Computed values

| Formula | System | Method | Remark | Transition-state interatomic distance of the H–Si bond made in the reaction [angstrom] | TS bond length of the B–H bond that is cleaved [angstrom] | Lower bound on the imaginary frequency of the transition state [cm-1] |
|---|---|---|---|---|---|---|
| 2×1-reconstructed 3C-SiC(001) surface, otherwise fully H-terminated | reaction BH2* → BH* + H* (decomposition of an adsorbed fragment; the group's H moves to a surface Si atom that is bonded to its site) at the two atoms of one dimer (Si-BH2 and bare Si), 1.52 nm² surface cell | r²SCAN+rVV10 | other bonds change too; the surface rearranged as it relaxed | 2.78 | 2.14 | 647 |